{"formula": "orthorhombic HfO2", "sg": "Pca21", "case": "substitutional B impurity at the O site, at the 4a Wyckoff position with 3 Hf + 1 O neighbours, average distance 2.21 Å", "xc": "HSE", "r_min(B–O), charge state q = +1 [angstrom]": 1.52, "off-center distance of the B dopant, charge state +1 [angstrom]": 1.21, "r_min(B–O), charge state q = 0 [angstrom]": 1.53, "off-center distance of the B dopant, charge state 0 [angstrom]": 0.94, "r_min(B–O), charge state q = -1 [angstrom]": 1.59, "off-center distance of the B dopant, charge state -1 [angstrom]": 1.00}
{"formula": "baddeleyite (ZrO2)", "case": "substitutional B impurity at the Zr site", "xc": "DD-RSH-CAM", "remark": "this charge state isn't settled", "r_min(B–O), charge state q = +3 [angstrom]": 1.35, "off-center distance of the B dopant, charge state +3 [angstrom]": 1.43, "r_min(B–O), charge state q = 0 [angstrom]": 1.36, "off-center distance of the B dopant, charge state 0 [angstrom]": 1.33, "r_min(B–O), charge state q = -1 [angstrom]": 1.36, "off-center distance of the B dopant, charge state -1 [angstrom]": 1.32}